Computed values

- AlCa₃N₃ (Cmcm), no spin: r²SCAN modulus of rigidity 47 GPa, Young modulus 121 GPa
- Ba₂BiInSe₅ (Cmc2₁): r²SCAN+rVV10 modulus of rigidity 21 GPa, Young modulus 54 GPa
- La₂O₄Rb₃Tl (R3̄m), no spin: r²SCAN modulus of rigidity 23 GPa, Young modulus 60 GPa
- L21 AlFeNi₂: r²SCAN modulus of rigidity 42 GPa, Young modulus 116 GPa
- ZrMnSi (Pnma): r²SCAN modulus of rigidity 99.4 GPa, Young modulus 237 GPa
- AgCdHf₂ (P4/nmm): r²SCAN modulus of rigidity 51 GPa, Young modulus 132 GPa
- B₄Cr₂Sc (Immm): r²SCAN modulus of rigidity 192 GPa, Young modulus 419 GPa
- CoFe₂Ni (Fm3̄m): r²SCAN modulus of rigidity 48 GPa
- ScIr2B2 (Fddd): r²SCAN modulus of rigidity 57 GPa, Young modulus 157 GPa
- CN₂Ta₆ (P3̄1m): r²SCAN modulus of rigidity 139.6 GPa, Young modulus 362 GPa
- KO₂Tl (R3̄m): r²SCAN modulus of rigidity 33 GPa, Young modulus 87 GPa
- cesium lead fluoride (R3c): r²SCAN+rVV10 modulus of rigidity 7 GPa, Young modulus 20 GPa
- SmZn5 (P6/mmm): GGA-PBE modulus of rigidity 42.3 GPa, Young modulus 107 GPa
- CdGe₂Li₄Pd (P4̄m2): r²SCAN modulus of rigidity 35 GPa, Young modulus 87 GPa
- Hg2Br3Cl (Pmc21): r²SCAN+rVV10 modulus of rigidity 6 GPa, Young modulus 15 GPa
- RbSmO2 (R-3m): GGA-PBE modulus of rigidity 42 GPa, Young modulus 107 GPa
- Li2HfP2 (P-3m1): r²SCAN modulus of rigidity 57 GPa, Young modulus 134 GPa
- ordered K₀.₅Na₀.₅Br (R3̄m): GGA-PBE modulus of rigidity 8.7 GPa, Young modulus 22 GPa
- SmNi2Zn (R-3m): GGA-PBE modulus of rigidity 45 GPa, Young modulus 119 GPa
- EuIrSn2 (Cmcm): r²SCAN modulus of rigidity 42 GPa, Young modulus 107 GPa
- Al₃Ni₂Y (P6/mmm): r²SCAN modulus of rigidity 84 GPa, Young modulus 206 GPa
- GeSeU (P4/nmm): r²SCAN modulus of rigidity 52.5 GPa, Young modulus 130 GPa
- CaCu₂KP₂ (P6₃/mmc): r²SCAN modulus of rigidity 35 GPa, Young modulus 88 GPa
- Ga₃Ir₃Ti₂V (P6₃/mcm): GGA-PBE modulus of rigidity 45.6 GPa, Young modulus 127 GPa